Calculated properties

binary-encounter-Bethe (BEB) theory on G0W0 levels//ωB97X-D3(BJ) gives gaseous Pt(CO)2(PH3) (name: dicarbonyl(phosphine)platinum) (remark: not checked against measurements) a total electron ionization cross section at 10 eV of 0.572 Å², a total electron ionization cross section at 12 eV of 1.78 Å², a total electron ionization cross section at 15 eV of 3.57 Å², a total electron ionization cross section at 20 eV of 7.40 Å², a total electron ionization cross section at 30 eV of 12.9 Å² and a total electron ionization cross section at 50 eV of 17.3 Å².